First-principles data

With r²SCAN on HSE06 geometries, we obtain for V_C–V_Si in 4H-silicon carbide (4H polytype, charge 0, spin 1, on the hexagonal site of Si and the quasi-cubic site of C, about Cs symmetry, nucleus: C with 3 Si at 1.83 Å, with the most spin, mean of 3 alike) (remark: the ground state is unsure) an atomic spin population (Voronoi partitioning) of 0.528 electrons.
With DD-PBE0 on HSE06 geometries, we obtain for Al_Si–Au_Si in diamond cubic silicon (space group Fd-3m) (charge +1, spin 1/2, about Cs symmetry, nucleus: Si with 3 Si at 2.33 to 2.37 Å and 1 Au at 2.45 Å, 4.12 Å from the atom with the most spin, mean of 2 alike) an atomic spin population (Voronoi partitioning) of 0.065 electrons.
Calculations on Cu_i in alpha-quartz silica (space group P3221) (charge 0, spin 1/2, about C2 symmetry, nucleus: Si with 4 O at 1.64 to 1.71 Å and 1 Cu at 2.33 Å, 2.33 Å from the atom with the most spin) with DD-PBE0 on HSE06 geometries (remark: this charge is never the stable one) yield an atomic spin population (Voronoi partitioning) of 0.210 electrons.
Calculations on V_O in ordered Hf0.5Zr0.5O2 (space group Pc) (polar orthorhombic phase, Hf and Zr in alternate (001) planes, charge -1, spin 1/2, on the O site with 2 Hf and 2 Zr at a mean 2.19 Å, about C1 symmetry, nucleus: Hf with 6 O at 2.05 to 2.21 Å, 3.26 Å from the atom with the most spin) with DD-PBE0 on HSE06 geometries yield an atomic spin population (Voronoi partitioning) of 0.069 electrons.
With DFT-HSE06, we obtain for Ta_i in baddeleyite-type hafnium oxide (charge 0, spin 1/2, about C1 symmetry, nucleus: Hf with 7 O at 2.07 to 2.30 Å and 1 Ta at 2.60 Å, 2.6 Å from the atom with the most spin) an atomic spin population (Voronoi partitioning) of 0.085 electrons, a p contribution to the site's PAW-sphere spin magnetisation of 0.002 electrons and a Nd↑ − Nd↓ in the atom's PAW sphere of 0.080 electrons.
Calculations on Ge_Si–V_N in beta-silicon nitride (charge -2, spin 1/2, on the N site with 3 Si at a mean 1.74 Å, about Cs symmetry, nucleus: Si with 4 N at 1.72 to 1.75 Å, 5.16 Å from the atom with the most spin, mean of 2 alike) with DFT-HSE06 yield an atomic spin population (Voronoi partitioning) of 0.007 electrons, a l = 0 projected spin population in the atom's PAW sphere of 0.001 electrons, a p contribution to the site's PAW-sphere spin magnetisation of 0.002 electrons and a Nd↑ − Nd↓ in the atom's PAW sphere of 0.001 electrons.